{"formula": "TiPd7", "sg": "Fm-3m, #225", "case": "+3% biaxial strain in the (001) plane", "xc": "WC", "theoretical band gap [eV]": 0.00}
{"formula": "CaBiS2Br", "sg": "C2/m", "case": "+3% biaxial strain in the (010) plane", "xc": "GW (G0W0@PBE)", "theoretical smallest direct gap [eV]": 3.296}